Compound	Case	Theory	Remark	Length of the new Sn-Cl bond in the product [Å]
hydroxylated rutile SnO2(110), with 4.7 terminal OH and 4.7 bridging OH per nm²	etch step *Sn + *OH + HCl(g) + H2O(g) → *Sn-Cl + H2O(g) + H2O(g) (HCl turning OH into H2O, with H2O as the proton's relay), computational cell spanning 1.29 nm² in the surface plane	r²SCAN+rVV10	sensitive to the slab's thickness	2.43